Computed values

According to r2SCAN ΔSCF on r2SCAN+rVV10 geometries, a Se atom (bonded to 2 H, and to Ru of the surface) of intact adsorbed H2Se on (2×2)-O_hcp/Ru(0001) at θ_O = 0.25 (at a coverage of 0.99/nm²) (remark: its lab check passed, but had no case like this; its calibration, in a metal, may not carry over; at best metastable, as a reacted form is lower) has a Se 3d5/2 core-level binding energy (CLBE, Fermi-level reference, aligned to one measured peak) of 56.01 eV.
According to PBEsol ΔSCF on r2SCAN+rVV10 geometries, a Se atom (bonded to 3 Rh of the surface) of reacted H2Se (split into Se (on Rh) and 2 × H (on Rh)) on bare Rh(111) (coverage 1.01 per nm²) (remark: its lab check passed, but had no case like this; its calibration, in a metal, may not carry over; other products may be lower) has a Se 3d5/2 core-level binding energy (CLBE, Fermi-level reference, aligned to one measured peak) of 53.98 eV.